DFT results

r²SCAN gives CoCuS₂ (P2₁/m) (remark: doubtful) a β of the conventional cell of 106.5 °.
r²SCAN gives AgGaS2O8 (C2/m) (remark: doubtful: two programs disagree under PBEsol) a β of the conventional cell of 91.58 °.
PBEsol predicts that KIBr (C2/m) (remark: doubtful) has a β of the conventional cell of 109.5 °.